{"formula": "an isolated pair of neutral Mg and Cl atoms", "case": "lowest electronic state found, relative to the separate atoms", "xc": "scalar-relativistic PBE0", "remark": "not checked against measurements", "interatomic potential at 0.9 Å [eV]": 81.01, "interatomic potential at 1 Å [eV]": 56.24, "interatomic potential at 1.1 Å [eV]": 39.28, "interatomic potential at 1.2 Å [eV]": 26.68, "interatomic potential at 1.3 Å [eV]": 17.15, "interatomic potential at 1.4 Å [eV]": 10.19}
{"formula": "isolated neutral Xe–Cs atom pair", "case": "lowest state found, referenced to the free atoms", "xc": "scalar-relativistic MP2", "remark": "not checked against measurements", "interatomic potential at 4 Å [eV]": 0.046}
{"formula": "isolated neutral Be–Mo atom pair", "case": "lowest state found, referenced to the free atoms", "xc": "scalar-relativistic PBE0", "remark": "not checked against measurements", "interatomic potential at 0.35 Å [eV]": 1020.1, "interatomic potential at 0.4 Å [eV]": 720.5, "interatomic potential at 0.45 Å [eV]": 520.4, "interatomic potential at 0.5 Å [eV]": 384.5, "interatomic potential at 0.6 Å [eV]": 222.8, "interatomic potential at 0.7 Å [eV]": 135.6}
{"formula": "isolated neutral Al–La atom pair", "case": "lowest state found, referenced to the free atoms", "xc": "scalar-relativistic Hartree-Fock", "remark": "not checked against measurements", "interatomic potential at 1.2 Å [eV]": 72.83, "interatomic potential at 1.3 Å [eV]": 51.75, "interatomic potential at 1.4 Å [eV]": 35.87, "interatomic potential at 1.5 Å [eV]": 24.76, "interatomic potential at 1.6 Å [eV]": 17.10, "interatomic potential at 1.8 Å [eV]": 8.296}
{"formula": "isolated neutral Ti–La atom pair", "case": "lowest state found, referenced to the free atoms", "xc": "scalar-relativistic LDA", "remark": "not checked against measurements", "interatomic potential at 2.2 Å [eV]": -3.782}
{"formula": "isolated neutral In–Sb atom pair", "case": "lowest state found, referenced to the free atoms", "xc": "scalar-relativistic CCSD(T)", "remark": "not checked against measurements; less sure, as one determinant describes the pair poorly", "interatomic potential at 0.9 Å [eV]": 457.3}
{"formula": "isolated neutral H–Sr atom pair", "case": "lowest state found, referenced to the free atoms", "xc": "scalar-relativistic Hartree-Fock", "remark": "not checked against measurements", "interatomic potential at 0.25 Å [eV]": 503.2, "interatomic potential at 0.3 Å [eV]": 345.4, "interatomic potential at 0.35 Å [eV]": 250.5, "interatomic potential at 0.4 Å [eV]": 187.7, "interatomic potential at 0.45 Å [eV]": 143.2, "interatomic potential at 0.5 Å [eV]": 110.4}
{"formula": "isolated neutral Mn–Cs atom pair", "case": "lowest state found, referenced to the free atoms", "xc": "scalar-relativistic CCSD(T)", "remark": "not checked against measurements", "interatomic potential at 0.4 Å [eV]": 4051.4, "interatomic potential at 0.45 Å [eV]": 2908.0, "interatomic potential at 0.5 Å [eV]": 2086.3, "interatomic potential at 0.6 Å [eV]": 1126.9, "interatomic potential at 0.7 Å [eV]": 662.5, "interatomic potential at 0.8 Å [eV]": 415.4}
{"formula": "an isolated pair of neutral Ga and Rh atoms", "case": "lowest electronic state found, relative to the separate atoms", "xc": "scalar-relativistic Hartree-Fock", "remark": "not checked against measurements", "interatomic potential at 0.7 Å [eV]": 626.8, "interatomic potential at 0.8 Å [eV]": 378.8, "interatomic potential at 0.9 Å [eV]": 238.0, "interatomic potential at 1 Å [eV]": 151.7, "interatomic potential at 1.1 Å [eV]": 97.63, "interatomic potential at 1.2 Å [eV]": 62.45}
{"formula": "isolated neutral Lu–Hf atom pair", "case": "lowest state found, referenced to the free atoms", "xc": "scalar-relativistic r2SCAN", "remark": "not checked against measurements; lacks spin-orbit coupling, which matters here", "interatomic potential at 1.8 Å [eV]": 5.244, "interatomic potential at 2 Å [eV]": 1.292, "interatomic potential at 2.2 Å [eV]": -0.469, "interatomic potential at 2.4 Å [eV]": -1.285}
{"formula": "an isolated pair of neutral Ca and Ir atoms", "case": "lowest electronic state found, relative to the separate atoms", "xc": "scalar-relativistic PBE0", "remark": "not checked against measurements", "interatomic potential at 0.7 Å [eV]": 656.9, "interatomic potential at 0.8 Å [eV]": 383.1, "interatomic potential at 0.9 Å [eV]": 227.6}
{"formula": "an isolated pair of neutral He and Fe atoms", "case": "lowest electronic state found, relative to the separate atoms", "xc": "scalar-relativistic Hartree-Fock", "remark": "not checked against measurements", "interatomic potential at 2 Å [eV]": 0.841, "interatomic potential at 2.2 Å [eV]": 0.573, "interatomic potential at 2.4 Å [eV]": 0.386, "interatomic potential at 2.6 Å [eV]": 0.256, "interatomic potential at 2.8 Å [eV]": 0.168, "interatomic potential at 3 Å [eV]": 0.109}
{"formula": "an isolated pair of neutral Sc and La atoms", "case": "lowest electronic state found, relative to the separate atoms", "xc": "scalar-relativistic ωB97M-V", "remark": "not checked against measurements", "interatomic potential at 2.2 Å [eV]": -0.517, "interatomic potential at 2.4 Å [eV]": -0.874}
{"formula": "an isolated pair of neutral Ne and Hg atoms", "case": "lowest electronic state found, relative to the separate atoms", "xc": "scalar-relativistic LDA", "remark": "not checked against measurements", "interatomic potential at 1.2 Å [eV]": 42.36, "interatomic potential at 1.3 Å [eV]": 27.49, "interatomic potential at 1.4 Å [eV]": 17.95, "interatomic potential at 1.5 Å [eV]": 11.81, "interatomic potential at 1.6 Å [eV]": 7.817, "interatomic potential at 1.8 Å [eV]": 3.475}
{"formula": "isolated neutral Fe–Cd atom pair", "case": "lowest state found, referenced to the free atoms", "xc": "scalar-relativistic CCSD(T)", "remark": "not checked against measurements; less sure, as one determinant describes the pair poorly", "interatomic potential at 0.5 Å [eV]": 1985.0, "interatomic potential at 1.3 Å [eV]": 42.54, "interatomic potential at 2.6 Å [eV]": 0.752}
{"formula": "isolated neutral Li–Os atom pair", "case": "lowest state found, referenced to the free atoms", "xc": "scalar-relativistic CCSD(T)", "remark": "not checked against measurements; lacks spin-orbit coupling, which matters here", "interatomic potential at 1.3 Å [eV]": 7.017, "interatomic potential at 1.4 Å [eV]": 4.311, "interatomic potential at 1.5 Å [eV]": 2.489, "interatomic potential at 1.6 Å [eV]": 1.196, "interatomic potential at 1.8 Å [eV]": -0.445, "interatomic potential at 2 Å [eV]": -1.267}